strontium platinum cobalt silicide (Sr2PtCoSi2) (P-4m2), under biaxial strain of -1.6% in the (001) plane; r²SCAN; volume 24 Å³ per atom